We ran r2SCAN on SrInGaAs2 (P63mc) and found that its net moment is 0.00 μB per atom. We ran r2SCAN on YSnSe3 (Imm2) and found that its net moment is 0.00 μB per atom. We ran optB86b-vdW on TlBi2 (P6/mmm) and found that its net moment is 0.00 μB per atom. We ran r2SCAN on TiAl3-type TaNi3 and found that its net moment is 0.00 μB per atom.